Simulation summary

## cubic Pb1 Pd2 Sn3 (Pn-3m, #224)
PET-OMat-S (machine-learned potential) results
average volume per atom: 24.3 Å^3/atom

## tetragonal Hf1 Ti4 W5 (P4/mmm, #123)
r2SCAN results
ΔH<sub>f</sub>: 0.15 eV per atom